Calculated properties

amorphous SiO2 surface carrying 4.1 × 10¹⁴ OH/cm², band of the Si-O stretch of OH bonded to Si (mixed with the Si-O stretch of O bonded to Hf and Si; the higher in wavenumber of 2 such; one mode per cell) at the reacting site after the step O-H* + O-HfBr3* → (O)2HfBr2* + HBr (earlier: HfBr4 binds at O-H and loses Br as HBr), 1.5 nm² supercell
functional: rev-vdW-DF2
remark: such values missed their lab check in r2SCAN+rVV10; one small patch, and a learned potential made the glass; the product may have lower forms
harmonic frequency: 1005 cm-1